Calculated properties

Pd3PtSi4 in Pm | MACE-MPA-0 (machine-learned potential) | compression modulus: 154 GPa
Cu2CdGeSTe3 in Cm | PBEsol | compression modulus: 58 GPa
NaCdP in F-43m | PET-MAD-S 1.6 (machine-learned potential) | compression modulus: 48 GPa
HfTiRh2Si2 in Pmn21 | PET-OMat-S (machine-learned potential) | compression modulus: 182 GPa
ZrNiB4 in Cmmm | PET-OMat-S (machine-learned potential) | compression modulus: 234 GPa
Br4ICl3 in Imm2 | rev-vdW-DF2 | compression modulus: 12 GPa
Sc2FeIn in P4/mmm | PET-OMat-S (machine-learned potential) | compression modulus: 82 GPa
Hg4Zn3Cd3S6Te4 in Cm | Stillinger-Weber (force field) | compression modulus: 63 GPa
CaPdAgSi2 in I-4m2 | PET-OMAD-S (machine-learned potential) | compression modulus: 99 GPa
PdAu3In2 in C2/m | PET-MAD-S 1.6 (machine-learned potential) | compression modulus: 89 GPa
Zn2Mg2S3Se in Pmm2 | PBEsol | compression modulus: 64 GPa
TiVN in P21/c | SevenNet-l3i5 (machine-learned potential) | compression modulus: 258 GPa